{"compound": "96° asymmetrical (1 1 -3)//(-1 2 0) grain boundary in TiSi2 (C54)", "system": "lattice parameters ordered a < b < c", "method": "PBEsol + Landauer transport", "remark": "the same calculation in r2SCAN missed its lab check on pure metals' clean boundaries; a lower structure may exist", "area-specific resistance [fΩ m²]": 2.32, "mean electron reflectance with the (1 1 -3) grain as the incident side [%]": 57.5, "mean electron reflectance with the (-1 2 0) grain as the incident side [%]": 60.3, "Landauer conductance per unit area [×10¹⁵ S/m²]": 0.2534}
{"compound": "aqueous reaction HF + [BF3(OH)]⁻ → [BF4]⁻ + H2O", "system": "un-ionized molecules at 1 M in pure water, without explicit solvation", "method": "ωB97M-V/SMD//B3LYP-D4", "remark": "ωB97M-V favors borates' fluorination far too much, to judge by measurements; the continuum hydrates HF too weakly", "Gibbs free energy of reaction at 25 °C [kJ mol⁻¹]": -49.3, "electronic energy change of the reaction [kJ mol⁻¹]": -57.1}